Computed values

1. gas-phase abstraction Rh(EtCp)(chd) + F → Rh(cyclo[C(CHCH3)CHCHCHCH])(chd) + HF, chd: 1,3-cyclohexadiene: ωB97X-D3(BJ) Rh Hirshfeld charge (first product) 0.33 e, r(F–H) for the bond formed in the second product 0.93 Å, F–H Mayer bond order in the second product (new bond) 0.97, Hirshfeld charge at the F center of the second product -0.22 e